First-principles data

non-crystalline Al$_2$O$_3$ carrying 7.2 OH per nm² of surface, O atom (bonded to 2 H, and to Al of the surface; donating an H bond to O) of intact adsorbed H2O, θ = 0.90 nm⁻² / r2SCAN ΔSCF on r2SCAN+rVV10 geometries (remark: one small patch, and a learned potential made the glass; the surface is metastable, as it has a lower form) / binding energy E$_b$ of the oxygen 1s level with respect to the vacuum level of the surface without adsorbates (calibrated to one measured line): 538.23 eV / O 1s CLS relative to the substrate component: 2.20 eV / initial-state O 1s chemical shift referenced to the substrate signal: 1.13 eV / O 1s final-state shift vs. the substrate line: 1.07 eV
nitrogen-on-oxygen substitutional defect in amorphous indium-gallium-zinc oxide (In:Ga:Zn molar ratio of 2:2:1), O site, originally CN = 3 with r(O–Ga) = 1.82, 1.86 Å and r(O–Zn) = 1.95 Å, E$_C$ − E$_F$ = 0, w.r.t. ½N$_2$ and ½O$_2$ / HSE06 (relaxed in HSE06) (remark: a learned potential made the glass; not checked against measurements, and a related check on crystals missed; one site in one model) / energy required to form the defect in charge state +1: 5.42 eV / energy required to form the defect in charge state 0: 4.45 eV / energy required to form the defect in charge state -1: 4.28 eV
the gas-phase reaction Al(iPr-amd)(CH3)2 → Al(CH3CH(CH3)NC(CH2)NCH(CH3)CH3)(CH3) + CH4, iPr-amd: N,N'-diisopropylacetamidinate / ωB97M-V//PBE0-D3(BJ) (remark: not checked against measurements) / reaction enthalpy Δ$_r$H at T = 298 K: 139.7 kJ/mol
rock-salt TiN (Fm-3m), In migration by the vacancy mechanism, path: the lowest for long-range travel, on Ti's site, paired with a vacancy of Ti / r²SCAN (remark: a rival form or path lies close; not checked against measurements) / ΔV$_m$ (> 0 if the migration barrier rises under compression): 6.8 Å^3 / rate of change of the diffusion barrier with equibiaxial tensile strain in the (001) plane, lowest value over orientations: -284 meV/% / maximum ∂E$_m$/∂ε$_{biax}$ over orientations, (001) plane, tensile strain positive: -153 meV/% / minimum strain derivative of the migration barrier over orientations, uniaxial stress along [100] (tensile strain positive): -116 meV/% / max. dE_m/dε over orientations (uniaxial stress ∥ [100], tensile ε > 0): -9 meV/%